Computed values

1. amorphous TiO2, reaction Ti-O + CH3OH → Ti-OCH3 + H-O of one molecule with one Ti-O bond, mean over 3 typical bonds: rev-vdW-DF2 on r2SCAN+rVV10 geometries (remark: the same calculation in r2SCAN+rVV10 missed its lab check on reaction energies; a learned potential made the glass; the search is unsure in glasses with a metal; at some sites the attacked bond doesn't fully break) product-state energy with the free molecule plus empty glass as the zero of energy (negative = more stable) 2.79 eV
2. β-Si3N4(0001) functionalized with NH2 at 6.0/nm² and NH at 6.0/nm², band of the symmetric Si-N stretch of NH bonded to two Si (mixed with the rock of CH3 bonded to Si; symmetric Si-C stretch of CH3 bonded to Si; one mode per cell) at the reacting site after the step N-H* + SiMe3Cl → N-SiMe2Cl* + CH4, cell area 1.5 nm²: HSE06-D3(BJ) (remark: the product may have lower forms) average length of the bonds undergoing the stretching vibration 1.709 angstrom
3. gaseous SnMe3(OMe), name: methoxotrimethyltin: binary-encounter-Bethe (BEB) theory on G0W0 levels//ωB97X-D3(BJ) (remark: not checked against measurements) Maxwellian electron-impact ionization rate coefficient at T_e = 2 eV 4.3e-16 m³/s, Maxwellian electron-impact ionization rate coefficient at T_e = 3 eV 3.6e-15 m³/s, Maxwellian electron-impact ionization rate coefficient at T_e = 5 eV 2.4e-14 m³/s, Maxwellian electron-impact ionization rate coefficient at T_e = 10 eV 1.3e-13 m³/s
4. baddeleyite-type HfO2, Sr–Zr defect pair (SrHf–ZrHf), charge -2, atom: Sr with 7 O at 2.27 to 2.46 Å, part of the defect: r2SCAN ΔSCF (remark: such values missed their lab check, which had only other elements) Sr 3d core-level shift with respect to Sr_Hf in the -2 charge state 0.04 eV, initial-state component of the Sr 3d XPS chemical shift, referenced to strontium substituting for hafnium in the -2 charge state 0.04 eV, Sr 3d XPS shift due to final-state effects (referenced to strontium substituting for hafnium in the -2 charge state) 0.00 eV
5. a-In–Ga–Zn–O with cation ratio In:Ga:Zn = 10:1:1, In atom (bonded to 5 O; to 6 O without the defect; 3.04 Å from the defect) at interstitial H (charge -1; as a hydroxyl; nearest metals Ga at 2.7 Å, Zn at 2.7 Å, In at 2.8 Å, In at 3.0 Å and In at 3.2 Å): HSE06 on r2SCAN geometries (remark: such values missed their lab check, which had only other elements; a learned potential made the glass; it may ionize in a larger cell; metals trap two of the electrons, and in HSE06 such forms are almost never as stable as charge +1; includes a lasting rearrangement of the glass; the sign means little, as η is near 1) ¹¹⁵In quadrupolar coupling constant C_Q 195 MHz
6. amorphous In2O3, In atom (bonded to 6 O; 3.63 Å from the defect) at interstitial H (charge +1; as a hydroxyl; nearest metals In at 2.4 Å, In at 2.4 Å, In at 2.5 Å, In at 2.7 Å and In at 3.5 Å): HSE06 on r2SCAN geometries (remark: such values missed their lab check, which had only other elements; a learned potential made the glass; the structure isn't a minimum in HSE06) ¹¹⁵In quadrupolar coupling constant C_Q 316 MHz
7. regular Si atom (as a self-trapping site) near the interface of amorphous SiO2 on amorphous InGaZnO4, z = 0.4 Å into a-SiO2 (z = 0 at interface 2), bonding neighbors: 4 O: TASK (remark: one site in one model; shallow levels aren't counted) Fermi-level-independent charge state in the band gap of amorphous InGaZnO4 0.00 e
8. transition state for gas-phase ligand exchange between CuI and SiCl4 to give CuCl and SiCl3I, on the singlet surface: ωB97X-D3(BJ) breaking copper–iodine bond distance 2.36 angstrom, Mayer bond order of the breaking Cu–I bond 1.01, breaking silicon–chlorine bond distance 3.04 angstrom, Mayer bond order of the breaking Si–Cl bond 0.15, incipient Cu–Cl bond distance 2.07 angstrom, Mayer bond order of the forming Cu-Cl bond 0.94
9. the aqueous cleavage of the Ti-O bond of Ti(OH)3-OSi(OH)3 (a cluster model of a silicate of Ti) by HF with H3O⁺, 3 further explicit waters, etchant at 1 mol/L, its parts already together, a path on which the metal first binds the new group: r2SCAN-D4/SMD//B3LYP-D4 (remark: this method missed its lab check; includes the metal's uptake of water; the metal may hold too few waters; forms with a further bridge, which can be much lower, were left out) relative Gibbs energy of the pre-reactive complex (25 °C, separated reactants as zero) -24.6 kJ/mol, G(first intermediate) − G(separated reactants) at 25 °C (intermediate with the bond intact and a new non-water group on the metal) -62.3 kJ/mol, Gibbs energy of the 2nd intermediate with respect to the infinitely separated reactants at 25 °C (bond retained, new group other than water coordinated to the metal) -30.3 kJ/mol, relative Gibbs energy of TS3 (Ti-O scission, 25 °C, separated reactants = 0) -17.8 kJ/mol, relative free energy of the product complex (PC) at 25 °C, with the sum of the isolated reactants set to zero -27.7 kJ/mol
10. thermal atomic layer deposition of ruthenium on Ru(10-11) with Ru(C6H6)(CHD) as precursor and HCOOH as co-reactant, doses: 10 Pa for 2 s then 100 Pa for 10 s, with 5 s purges, chd: 1,3-cyclohexadiene: a mean-field microkinetic model on optB88-vdW//rev-vdW-DF2 (worse than guessing on published processes) (remark: this model missed its lab check; the model has no sink for the precursor's carbon, so any that stays limits growth) T_min of the ALD window (scan range 50–400 °C) 350 °C
11. As_Ga near the Al2O3/In0.5Ga0.5As(110) interface, 5.0 Å toward the In0.5Ga0.5As interior from interface 2, at the lower (110) face of In0.5Ga0.5As against Al2O3, 4 As neighbour shell: HSE06 (remark: one site in one model; this method missed its lab check) position of the vertical +1 → 0 level above the top of the valence band of In0.5Ga0.5As 0.57 eV, E(q = 0, geometry of q = +1) − E(q = 0, relaxed geometry) 0.16 eV, position of the vertical 0 → +1 level above the top of the valence band of In0.5Ga0.5As 0.25 eV, E(q = +1, geometry of q = 0) − E(q = +1, relaxed geometry) 0.16 eV, ΔQ (+1/0) 2.9 amu^½ Å
12. (010) β-Ga2O3 hydroxylated to 5.8 bridging and 5.8 terminal OH/nm², surface Ga atom (bonded to 4 O, and to O of the adsorbate; 1.9 Å below the adsorbate-free surface's top heavy atom) beside the adsorbed product of the step OH* + MeOH → OMe* + H2O, adsorbed at an areal density of 0.73/nm²: HSE06 ΔSCF on r2SCAN+rVV10 geometries (remark: its lab check passed, but had no case like this; its calibration, in a metal, may not carry over; the product may have lower forms) Ga 2p3/2 binding energy (referenced to the vacuum level of the adsorbate-free surface, calibrated to one measured line) 1122.72 eV
13. rhombohedral Bi2Se3 [R-3m], F on Se's site, on the 6c site with 3 Bi neighbours at a mean 2.85 Å, in the growth that favours it most, with chemical potentials relative to the elements of -3.57 eV for F and -0.73 eV for Se: r2SCAN+rVV10 with HSE06 band edges (remark: not checked against measurements) ΔE_f(q = +1) with the Fermi energy at the VBM 0.21 eV, ΔE_f(q = -1) with the Fermi energy at the VBM 2.57 eV, defect formation energy at mid-gap 0.61 eV
14. α-cristobalite SiO2(101) with 4.9 single silanols per nm², reaction O-H* + Si(OEt)4 + MeNH2 → O-Si(OEt)3* + EtOH + MeNH2 (first ligand exchange), 1.63 nm² cell: HSE06-D3(BJ)//r2SCAN+rVV10 (remark: r2SCAN+rVV10 missed its lab check on barriers) intrinsic activation energy (adsorbed state to transition state) 0.78 eV, barrier height measured from the separated reactants -1.38 eV, E(TS) − E(adsorbed products) 1.12 eV, effective activation barrier E_eff (maximum height of any state above any preceding state, desorption included) 1.61 eV
15. Ni [Fm-3m], (132) surface, unreconstructed, vicinal to (111): RPBE on rescaled PBEsol geometries (remark: not checked against measurements) specific surface energy 2.0 J/m2; vs measured: Ni (Fm-3m): mean surface energy 1.9 J/m² (solid-vapour, near melting point)
16. Si0.5Ge0.5(100) bearing OH at the Si end and H at the Ge end of each dimer, zigzagging along the dimer row, band of the bend of GeH bonded to Ge and two Si (2 modes per cell) at the reacting site before the step O-H* + Hf(NMe2)4 → O-Hf(NMe2)3* + HNMe2, cell area 1.2 nm²: PBEsol (remark: not checked against measurements; one random arrangement of the alloy; rough, from few k-points) IR intensity per cell summed over both in-plane directions 760 km/mol
17. monoclinic P21/c HfO2 with 6.25% cation-site Ag doping and 4.69% of O sites vacant for charge compensation, no applied stress, one SQS realization with cell contents Hf30Ag2O61: HSE06 on r2SCAN+rVV10 geometries (remark: not checked against measurements) calculated band-gap energy (counting any defect levels) 3.8 eV
18. 6-cation-layer free-standing (10-10) slab of hexagonal wurtzite AlN (P63mc), bare 3×2 supercell of 92 Å² with 1 La substituting for Al, dopants at mid-film: r2SCAN+rVV10 (remark: not checked against measurements; the k-mesh can miss a band edge) ionisation energy I measured to the upper of the slab's two vacuum levels 5.75 eV, ionization energy of the surface with the lower vacuum level 5.64 eV, E_vac − E_CBM at the surface with the higher vacuum level 2.71 eV, χ (surface with lower E_vac) 2.60 eV, calculated band-gap energy (counting any surface states) 3.0 eV
19. SiHI2 adsorbate on the Co/Si-terminated CoSi(100) surface carrying 1.9 C2H5C5H4 per nm², surface cell area 1.56 nm²: r2SCAN+rVV10//rev-vdW-DF2 (remark: the same calculation in rev-vdW-DF2 missed its lab check on clean surfaces; the slab's lower magnetic state isn't used; the clean surface's cell may differ in width) coverage-induced change in adsorption energy from the clean surface (positive if weaker) 0.54 eV
20. bare tetragonal SrTiO3(001), SrO-ended, ordered monolayer of the sulfonic acid C4H10O3S (R-SO3H → RSO3* + H*, R = butyl, H* on a surface anion), Γ = 3.3 molecules nm⁻², 1/cell: BEEF-vdW on rev-vdW-DF2 geometries (remark: not checked against measurements) reaction energy per molecule relative to the uncoated surface and gas-phase molecules (negative = favorable) -2.97 eV
21. hydrogenated amorphous silicon carbide (a-SiC:H, 42 at.% H, Si40C44H60 cell), reaction Si-CH3 + HBr → Si-Br + CH4 of one molecule with one Si-CH3 bond, one representative 1.86 Å Si–C bond, attacked Si bonded to 4 C, leaving C bonded to 3 H and 1 Si at 107°, 113° and 114° to the bond, product state: r2SCAN+rVV10 (remark: the glass is a bond-switching model) QTAIM charge of the attacked Si center 2.67 e, partial charge (Bader) on the molecule's Br -0.68 e
22. the reaction Al(CH3)2Cl* → Al(CH3)Cl* + CH3* on Al-terminated Al3Ta(110) precovered with 15.1 F per nm², 1.4 nm² cell: rev-vdW-DF2 (remark: this method missed its lab check on clean surfaces' barriers; the layer has a lower arrangement that the search missed; the saddle has no imaginary mode on a rigid slab; the surface itself rearranges; counts from the reactant's rearranged layer; the search may have missed a lower arrangement of the layer; may include a further rebuilding of the surface; any barrier to entering the layer is left out) transition-state energy referenced to the vapor-phase reactant 0.15 eV
23. transition state of the gas-phase ligand exchange Rh(hfac)(CO)2 + AlH(CH3)2 → RhH(CO)2 + Al(hfac)(CH3)2, singlet path, step 1 of 2; hfac: hexafluoroacetylacetonate: ωB97X-D3(BJ) Rh-O internuclear distance for the bond broken in going from reactants to products 2.05 angstrom, bond order (Mayer) of the Rh–O bond broken on going from reactants to products 0.73, Al-H internuclear distance for the bond broken in going from reactants to products 1.61 angstrom, bond order (Mayer) of the Al–H bond broken on going from reactants to products 0.82, r(Rh–H) for the bond made in the reaction 2.70 angstrom, Mayer bond order for the rhodium–hydrogen bond established in the course of the reaction 0.11
24. (001)Si/SiO2 structure, added C atom (bonded to 3 H at 1.08 to 1.09 Å and 1 O at 1.42 Å; 4.8 Å into the amorphous SiO2 from the interface) at an O dangling bond (backed by one Si) with added CH3 (charge 0; 4.8 Å into the amorphous SiO2 from the interface) in a stack: HSE06 (remark: one small model of the interface) ground-state intrinsic atomic orbital charge q_IAO of C -0.26 e
25. Pb occupying Au lattice sites at the Σ7 (321)[-111] symmetric tilt grain boundary in fcc Au, Pb at one atom per 0.32 nm² of GB, loading along the GB normal at 0 K, no Poisson relaxation, 44-site bicrystal cell, narrowest dimension 5.1 Å, GB separation 12 Å, strain from clean bicrystal length L_0, σ > 0 in tension: r²SCAN normal component of stress at 12% extension 5.7 GPa, normal component of stress at 15% extension 6.7 GPa, normal component of stress at 18% extension 5.7 GPa
26. H-Si(111) surface with each top Si atom singly terminated, etch step (*Si)SiI3 + I2(g) → *SiI + SiI4(g) (I2 breaking the last Si-Si back bond; once the site has reacted with 2 HI), 1.15 nm² surface cell: rev-vdW-DF2//r2SCAN+rVV10 (remark: not checked against measurements; may include the relief of strain in an etched pit; other bonds change too) reaction energy from separated reactants to separated products -1.41 eV, energy of reaction from infinitely separated reactants to surface-bound products prior to desorption -1.72 eV, desorption energy of the gas-phase product 0.31 eV
27. amorphous In-Zn oxide (In:Zn = 1:2), Zn atom (bonded to 4 O; 3.72 Å from the defect) at an O vacancy with two H 4.3 Å away (charge 0; as two H on metals; the missing O was bonded to 4 In; the metals nearest to the vacant site are In at 2.2 Å, In at 2.7 Å, In at 2.7 Å, In at 2.9 Å and Zn at 3.0 Å): HSE06 on r2SCAN geometries (remark: such values missed their lab check; a learned potential made the glass; includes a lasting rearrangement of the glass) C_Q(⁶⁷Zn) 11.6 MHz
28. interphase-boundary diffusion of W along coincidence-matched Rh(111)/Ta-terminated WC-prototype TaN(0001), 16:13 heterointerface supercell, azimuthal angle 13.9°, misfit strain of 1.5% and 1.5% accommodated in TaN: PBEsol (remark: the same calculation in r2SCAN missed its lab check; an idealized interface; metastable, as the host can rebuild around the defect) energy of the W_Rh–v_Rh pair above the most favourable W configuration there 1.44 eV
29. Ni(EtCp)2 adsorbed on Al/Ni-terminated NiAl(110) precovered with 1.8 CH3CH(CH2)CH3 per nm², 1.64 nm² cell: optB88-vdW//rev-vdW-DF2 (remark: the same calculation in rev-vdW-DF2 missed its lab check on clean surfaces) E_ads (negative if bound) -1.46 eV
30. zinc blende GaP, substitutional Ta on the Ga site (TaGa), charge 0, spin 1, about Td symmetry, nucleus: Ga with 4 P at 2.36 Å, 7.72 Å from the atom with the most spin, mean of 12 alike: HSE06 Voronoi spin population of the atom 0.002 electrons, p-orbital spin population in the atom's PAW sphere 0.001 electrons
31. gas-phase ion-pair formation e⁻ + Sb(NMe2) → Sb⁻ + NMe2⁺ (rearranged) + e⁻: CCSD(T)//ωB97X-D3(BJ) (remark: not checked against measurements; a ground state's spin is unsure) thermochemical threshold at 0 K 6.55 eV
32. zinc-blende InP [F-43m], P on In's site next to P on In's site, charge -2, C1 symmetry, atom: the other of the defect's two P, with 3 P as neighbours: r²SCAN (remark: further local modes may be missing) largest eigenvalue of the on-site force-constant matrix (all other atoms held fixed) 15.6 eV/Å², self-force constant along the middle principal axis with the rest of the lattice frozen 12.4 eV/Å², on-site force constant along the softest direction (all other atoms fixed) 8.23 eV/Å²